Computed values

According to r²SCAN+rVV10, a surface Zn atom (bonded to 4 O; 1.8 Å below the surface's top heavy atom; one of 2 alike) of a-InGaZnO4 (6.9 OH/nm²) (remark: one small patch, and a learned potential made the glass; the surface is metastable, as it has a lower form) has a d_min(Zn–O) of 1.89 Å and a maximum bond distance r_max(Zn–O) of 2.12 Å.